Calculations on interstitial H near the interface of amorphous Al2O3 on SnO(001) (0.0 Å into the SnO from interface 1, bonded to 1 O at charge +1, bonded to 1 Sn at charge -1) with HSE06+D3(BJ) (remark: one site in one model; includes a wider rearrangement of the stack; the H stays a proton, with its electrons on the stack's own atoms; its depth differs with its charge; this method missed its lab check) yield a U_eff = E(q+1) + E(q−1) − 2E(q) at q = 0 of -2.06 eV.
With HSE06 ΔSCF on r²SCAN geometries, we obtain for an In atom (with a share of the trapped electrons; neighbours O at 2.08, 2.10, 2.15 and 2.20 Å; nearest metal In at 2.77 Å; 2.77 Å from the defect) at interstitial H (charge -1; as a hydroxyl; nearest metals Ga at 2.5 Å, In at 2.5 Å, In at 2.7 Å, In at 2.7 Å and In at 2.8 Å) in amorphous ternary oxide containing indium and gallium in a mole ratio of 1 to 1 (remark: not checked against measurements; a learned potential made the glass; it may ionize in a larger cell; metals trap two of the electrons, and in HSE06 such forms are almost never as stable as charge +1; includes a lasting rearrangement of the glass; without the cell's charged background, about 0.2 eV higher per unit of positive charge) a XPS chemical shift ΔEb of the In 3d level relative to its mean in the defect-free film of -0.39 eV.
With r2SCAN, we obtain for brittle cleavage along a (100) sheet of Ge solutes occupying Mo lattice sites in molybdenum (Mo) [Im-3m, no. 229] (Ge areal density 2.52 nm⁻², i.e. 1 per 4 in-plane primitive cells, uncharged cell, interlayer spacing 1.58 Å at the cut) (remark: r2SCAN probably overstates the clean faces' magnetism) a cohesive stress at a rigid separation of 0.25 Å of 28.9 GPa, a cohesive stress at a rigid separation of 0.45 Å of 37.5 GPa, a cohesive stress at a rigid separation of 0.61 Å of 39.1 GPa, a cohesive stress at a rigid separation of 0.65 Å of 39.0 GPa, a cohesive stress at a rigid separation of 0.9 Å of 35.8 GPa and a cohesive stress at a rigid separation of 1.4 Å of 24.7 GPa.
With PBEsol, we obtain for the band of the wag of SiH2 bonded to C and Ge (mixed with the rock of CH3 bonded to Si; Si-C stretch of CH3 bonded to Si; one mode per cell) at the reacting site after the step SiH3CH3(g) → SiH2CH3* + H* (at the two atoms of one dimer (bare Si and bare Ge)) on clean Si(001)-2×1 (2.4 nm² cell) (remark: not checked against measurements; the product may have lower forms) an infrared band strength per cell for out-of-plane polarisation of 10 km/mol.
With r²SCAN+rVV10, we obtain for an isolated Mn adatom at a close-packed step edge of Au(100) (remark: this method missed its lab check on barriers) an upper-terrace diffusion barrier (hopping) of 0.792 eV, a hopping activation energy along the base of the step of 0.510 eV, an Ea for step descent by hopping (initial state at the upper step edge) of 0.962 eV, an additional step-edge barrier for hopping down, taken as descent saddle energy minus terrace saddle energy of 0.241 eV, an Ea for step descent by exchange (initial state at the upper step edge) of 0.267 eV and a Schwoebel barrier for exchange at the step edge (descent saddle less terrace saddle) of -0.455 eV.
Calculations on the gas-phase ion-pair formation e⁻ + WHEt5 → WHEt4⁺ (rearranged) + C2H5⁻ + e⁻ with PBE0-D3(BJ)//ωB97X-D3(BJ) (remark: not checked against measurements; a ground state's spin is unsure) yield a thermochemical threshold at 0 K of 7.86 eV.
With HSE06 ΔSCF, we obtain for a Ga atom (bonded to 3 As at 2.45 to 2.57 Å and 1 S at 2.52 Å; bonded to the added S; 2.6 Å into the In0.5Ga0.5As from the interface) at an As dangling bond (backed by one As, one Ga and one In) with S in place of the As (charge 0; 1.3 Å into the In0.5Ga0.5As from the interface) in a stack of Al₂O₃/As-terminated In₀.₅Ga₀.₅As(001) (remark: atoms' shifts narrowly missed their lab check; one small model of the interface; the alloy is an ordered stand-in) a Ga 2p core-level shift relative to the same atom in the defect-free structure of 0.13 eV.
With DD-PBE0 on HSE06 geometries, we obtain for a defect pair of a fluorine substitutional on oxygen and a magnesium monovacancy in magnesium monoxide (MgO) (charge +2, spin 3/2, about C2v symmetry, nucleus: Mg with 6 O at 2.00 to 2.25 Å, 2.25 Å from the atom with the most spin, mean of 2 alike) (remark: HSE06, which gave the structure, may spread the hole too far; the isotropic part lacks core polarization) a ²⁵Mg isotropic hyperfine coupling constant of 1.83 MHz and a ²⁵Mg axial hyperfine parameter b (A∥ = a + 2b) of -0.29 MHz.
With r2SCAN, we obtain for a Ga atom (bonded to 4 O; 3.84 Å from the defect) at an O vacancy holding one H (charge +1; as H on metal; the missing O was bonded to 3 Ga; nearest metals Ga at 1.6 Å, Ga at 2.8 Å, Ga at 2.9 Å, In at 3.1 Å and Ga at 3.5 Å) in amorphous ternary oxide containing indium and gallium in a mole ratio of 1 to 2 (remark: not checked against measurements; a learned potential made the glass; without the cell's charged background, about 0.2 eV higher per unit of positive charge; with the core hole its sign may differ) an initial-state Ga 1s core-level binding energy shift relative to the Ga average in the defect-free film of -0.27 eV and a Ga 1s binding energy shift without final-state effects, relative to the same atom in the absence of the defect of -0.09 eV.
Calculations on a scandium substitutional on hafnium in zircon-type hafnium(IV) silicate (N↑ − N↓ equivalent to 2 μB at q = +1 and 1 μB at q = 0) with HSE06 (remark: the same atoms are lower as another defect) yield a mass-weighted atomic displacement between the relaxed +1 and 0 charge states of 2.44 amu^½ Å and a ΔR_max between charge states +1 and 0 of 0.15 angstrom.
Calculations on the gas-phase ligand exchange GeH4 + AlI3 → GeH3I + AlHI2 with ωB97X-D3(BJ) yield a Ge-I bond length in the first product (bond formed by the reaction) of 2.49 angstrom, a Mayer bond order of the first product's new germanium–iodine bond of 1.04, a Ge Hirshfeld charge (first product) of 0.27 e, an Al-H bond length in the second product (bond formed by the reaction) of 1.57 angstrom, a Mayer's bond order for the new aluminum-hydrogen bond in the second-listed product of 0.96 and a net charge on Al in the second product from Hirshfeld population analysis of 0.41 e.
Calculations on an O atom (bonded to 3 Ga; 2.45 Å from the defect) (the higher in coupling of 2 such) at an O vacancy holding one H (charge -1; as H on metal; the missing O was bonded to 3 Ga; nearest metals Ga at 1.7 Å, Ga at 1.9 Å, Ga at 2.1 Å, Ga at 3.1 Å and Ga at 3.3 Å) in amorphous Ga2O3 with LAK on r²SCAN geometries (remark: such values missed their lab check; a learned potential made the glass; metals trap two of the electrons; includes a lasting rearrangement of the glass) yield a ¹⁷O C_Q of 5.17 MHz.
With LAK on r²SCAN geometries, we obtain for an O atom (bonded to 1 In and 3 Zn; 3.40 Å from the defect) at an O vacancy holding one H (charge -1; as H on metal; the missing O was bonded to 1 In and 3 Zn; nearest metals Zn at 1.9 Å, Zn at 2.1 Å, Zn at 2.1 Å, In at 2.2 Å and Zn at 3.1 Å) in amorphous ternary oxide containing indium and zinc in a mole ratio of 1 to 3 (remark: such values missed their lab check; a learned potential made the glass; it may ionize in a larger cell; metals trap two of the electrons, and in HSE06 such forms are almost never as stable as charge +1; the sign means little, as η is near 1) a ¹⁷O C_Q of 1.85 MHz.
With r2SCAN, we obtain for an O vacancy with added H near the Al₂O₃/GaN(0001) interface (a-Al₂O₃/GaN(0001) Ga-face, interface 1, 1.1 Å into the a-Al₂O₃) (remark: one site in one model; one charge is only metastable; includes a wider rearrangement of the stack; the same calculation in HSE06 missed its lab check) a +1/0 CTL relative to the GaN VBM of 3.13 eV.
With RPBE, we obtain for Pd6 cluster adsorbed on the bare (100) surface of distorted cubic TaN (not reacted with the substrate) (remark: the same calculation in r2SCAN+rVV10 missed its lab check; rests on an intact structure that is metastable against reacting with the surface; a soft, vacancy-free slab, unlike the real crystal) a relative energy of the upright or heaped isomer with respect to the flat-lying isomer of 0.62 eV.
With rev-vdW-DF2, we obtain for an ordered monolayer of the carboxylic acid C11H5F17O2 (R-COOH → RCOO* + H*, R = 1H,1H,2H,2H-perfluorodecyl, H* on a surface anion) on clean alpha-Al₂O₃ (1-102) (Γ = 2.74 molecules nm⁻², 2/cell) a N_gauche in the tails of 2 per cell, an average number of bonds between adsorbate and surface, Nb of 2 per molecule and an average length of the bonds between the molecule's oxygen and surface aluminum of 1.92 angstrom.